DFT results

MnCo5Al4 (R-3m), double counting: fixed, bands: r2scan, kelvin: 600 by r2SCAN+DMFT at 600 K with a fixed double counting → smaller of the magnetic-ion shares of the valence and conduction band edge states in DMFT, taken as 0 when no gap exists or a wide band sets it 0.00 %, site-averaged persistent magnetic moment μ_Mn in DMFT 3.30 μ_B
intermetallic ScMnPt6 (P4/mmm, No. 123) by r2SCAN+DMFT at 600 K with a fixed double counting → smaller of the magnetic-ion shares of the valence and conduction band edge states in DMFT, taken as 0 when no gap exists or a wide band sets it 0.00 %, site-averaged persistent magnetic moment μ_Mn in DMFT 3.97 μ_B